Simulation summary

compound & symmetry & functional & result & measured \\
\hline
GeS & I4/m & r²SCAN+rVV10 & calculated density 3.81 g/cm³; decomposition energy (negative if stable) 78 meV per atom; atomisation energy per atom 3.79 eV atom⁻¹ & GeS (Pnma): cohesive energy = 715 kJ/mol (heats of formation); GeS (amorphous): density = 3.31 g/cm³ (freshly precipitated powder) \\
PbCu₁₅Zn₈AlSi₇Te₃₂ & P1 & HSEsol & calculated density 5.80 g/cm³ & - \\
BiOS & I4/mmm & r²SCAN+rVV10 & calculated density 7.64 g/cm³; decomposition energy (negative if stable) 81 meV per atom; atomisation energy per atom 3.75 eV atom⁻¹ & - \\
BeIn₁₅As₁₅Se & Cm & HSEsol & calculated density 5.66 g/cm³ & - \\
Li3CdSbO5 & P-1 & r2SCAN meta-GGA & calculated density 5.35 g/cm³; decomposition energy (negative if stable) 30 meV per atom; atomisation energy per atom 4.09 eV atom⁻¹ & - \\
Hf₃ZrO₈ & P1̄ & r2SCAN meta-GGA & calculated density 9.03 g/cm³; decomposition energy (negative if stable) 1 meV per atom; atomisation energy per atom 7.77 eV atom⁻¹ & - \\
RbMgAlP₂ & P2/c & r2SCAN meta-GGA & calculated density 2.68 g/cm³; decomposition energy (negative if stable) -34 meV per atom; atomisation energy per atom 3.37 eV atom⁻¹ & - \\
ZnSO₄ & Pnma & r2SCAN meta-GGA & calculated density 3.91 g/cm³; decomposition energy (negative if stable) -50 meV per atom; atomisation energy per atom 4.20 eV atom⁻¹ & density = 3.8 g/cm³, cohesive energy = 4.1267 eV per atom (enthalpy of atomisation at 298.15 K) \\